Calculated properties

Crystal & Space group & Functional & Shear modulus of elasticity [GPa] & Tensile modulus [GPa] \\
\hline
KTl$_2$La$_3$Se$_6$ & P$\bar{3}$m1, #164 & DFT-r2SCAN & 21 & 52 \\